Calculated properties

## Pnnm In4Te3(100) on R-3m RbYS2(10-14)
r2SCAN+rVV10 with HSE06 band edges results
valence offset (film less substrate): 2.22 eV
conduction offset (film less substrate): -0.53 eV

## W(110) in contact with rock salt-structured LiF(110)
r2SCAN+rVV10 with HSE06 band edges results
electron barrier: 5.20 eV

## largely disordered IrPb gate electrode on amorphous HfO₂, with 4.5 O/nm² at the interface
DFT (r2SCAN) results
remark: a learned potential made the glass
work function of the parted electrode: 4.484 eV

## monoclinic Y₂Si₂O₇(110) with a rock-salt ThSe(100) overlayer
r2SCAN+rVV10 with HSE06 band edges results
remark: this method failed a lab check: a barrier's change between two metals on one substrate
electron barrier: 1.41 eV
hole barrier: 5.20 eV